## hydroxylated (101) face of α-cristobalite SiO2 with 4.9 OH nm⁻² present as single silanols, band of the bend of OH bonded to Mg and Si (one mode per cell) at the reacting site after the step O-SiMe3* + MgCp2 → O-Mg(C5H5)* + Si(C5H5)Me3 (earlier: SiMe3(NMe2) binds at O-H and loses NMe2 as HNMe2), 1.6 nm² cell
DFT-PBEsol results
remark: such values missed their lab check in r2SCAN+rVV10; the product may have lower forms
harmonic vibrational frequency: 949 cm^-1

## zinc-blende GaAs (F-43m), O on As's site next to Sn on Ga's site, charge 0, C3v symmetry, local vibrational mode: the only one, 2-fold degenerate
DFT (r2SCAN) results
harmonic frequency: 408 cm^-1
vibrational wavenumber in the harmonic approximation using a cell with 64 sites and a single k point: 410 cm^-1
ω_harm (¹⁶O→¹⁸O at defect O): 387 cm^-1

## cubic Y2O3 (Ia-3), Ca on Y's site next to interstitial H, charge 0, C1 symmetry, local vibrational mode: the 3rd highest of 3, a bend or wag of H across its bond to O
HSE06 at r2SCAN's lattice results
harmonic frequency: 780 cm^-1

## bare Ru(0001), band of the antisymmetric deformation of CH3 bonded to N (the lower in wavenumber of 2 such; 2 modes per cell) at the reacting site before the step NMe2* → NMe* + CH3* (earlier: NMe2 is adsorbed alone), 1.0 nm² cell
r2SCAN+rVV10 results
remark: such values missed their lab check in r2SCAN+rVV10
intensity-weighted average harmonic wavenumber: 1367 cm^-1
vibrational wavenumber in the harmonic approximation with hydrogen exchanged for deuterium: 979 cm^-1

## HfO2 (Pca21), N on O's site next to interstitial H, charge +2, at a 3-fold site of O, C1 symmetry, local vibrational mode: the highest of 4, mainly a stretch of N-H
RPBE at r2SCAN's lattice results
harmonic frequency: 3357 cm^-1

## amorphous Si3N4 with surface NH2 (4.3 nm⁻²) and NH (4.3 nm⁻²), band of the wag of NH2 bonded to Si (mixed with the rock of CH3 bonded to Si; the lower in wavenumber of 2 such; one mode per cell) at the reacting site after the step N-H* + SiMe3(NMe2) → N-SiMe3* + HNMe2, 1.2 nm² cell
rev-vdW-DF2 results
remark: such values missed their lab check in r2SCAN+rVV10; one small patch, and a learned potential made the glass; the product may have lower forms; less sure, as it couples to atoms that were held
harmonic vibrational frequency: 656 cm^-1

## tetragonal tin monoxide, substitutional N on the O site adjacent to the H interstitial, charge 0, C1 but nearly Cs symmetry, local vibrational mode: the highest of 4, mainly a stretch of N-H
DFT (r2SCAN) results
harmonic frequency: 3298 cm^-1
harmonic vibrational frequency of the deuterated defect (H → D): 2409 cm^-1
ν̃_harm (¹⁴N → ¹⁵N at the defect's N): 3291 cm^-1

## clean Si0.5Ge0.5(001)-2×1, band of the twist of SiH2 bonded to two Si (mixed with the wag of SiH2 bonded to two Si; rock of SiH3 bonded to Si; one mode per cell) at the reacting site after the step Si2H6(g) → Si2H5* + H* (at the two atoms of one dimer (bare Si and bare Si)), 2.5 nm² cell
DFT-PBEsol results
remark: the product may have lower forms
harmonic vibrational frequency: 635 cm^-1

## hexagonal La2O3 (P-3m1), Hf on La's site next to interstitial O, charge -1, C3 but nearly C3v symmetry, local vibrational mode: the 2nd highest of 4, mostly of atoms other than the defect's O
DFT (r2SCAN) results
remark: its lab check passed, but had no case like this; the structure may be metastable in r2SCAN
harmonic frequency: 630 cm^-1
ω_harm (¹⁶O→¹⁸O at defect O): 629 cm^-1

## Si(100)-(2×1), with one H on each dimer atom, band of the skeletal bend at C bonded to three C and Hf (mixed with the skeletal bend at CH bonded to two C and Hf; the higher in wavenumber of 2 such; 2 modes per cell) at the reacting site after the step Si-H* + Hf(MeCp)2Me(OMe) → Si-Hf(MeCp)2(OMe)* + CH4, 1.2 nm² cell
DFT-PBEsol results
remark: the product may have lower forms
intensity-weighted average harmonic wavenumber: 615 cm^-1

## zinc-blende indium phosphide, substitutional N on the P site adjacent to the H interstitial, charge 0, C3v symmetry, local vibrational mode: the highest of 4, mainly a stretch of N-H
PBEsol at r2SCAN's lattice results
vibrational wavenumber in the harmonic approximation using a cell with 64 sites and a single k point: 3000 cm^-1

## bare (111)-oriented Ir, band of the antisymmetric Ge-H stretch of GeH3 bonded to Ir (one mode per cell) at the reacting site after the step GeH4 → GeH3* + H*, 1.0 nm² cell
r2SCAN+rVV10 results
remark: such values missed their lab check in r2SCAN+rVV10; the product may have lower forms
harmonic vibrational frequency: 2102 cm^-1
anharmonic wavenumber ν̃_anh (Morse approximation): 2021 cm^-1
vibrational wavenumber in the harmonic approximation with hydrogen exchanged for deuterium: 1499 cm^-1